First-principles data

Calculations on the second transition state in the aqueous cleavage of the Ga-As bond of Ga(OH)2(H2O)-AsH2 (a cluster model of GaAs) by acid hydrolysis with H3O⁺ (no further explicit waters, etchant at 1 mol/L, hydrolysis; at this point: Ga-As breaks) with B3LYP-D4/C-PCM yield a Ga-As distance (bond to the leaving group) of 3.604 Å and a magnitude of the imaginary frequency of 57 cm-1.

With B3LYP-D4/C-PCM, we obtain for the 1st TS of Ga-As scission in GaAs wet etching (etchant H₃PO₄, water solvent, cluster model Ga(OH)₂(H₂O)-AsH₂) (2 further explicit waters, etchant at 1 mol/L, a path on which the metal first binds the new group; at this point: Ga-O forms) a Ga-As distance (bond to the leaving group) of 2.410 Å, a magnitude of the imaginary frequency of 68 cm-1, a Ga-O distance (forming bond) of 2.858 Å and an angle between the forming bond and the bond to the leaving group of 88 degrees.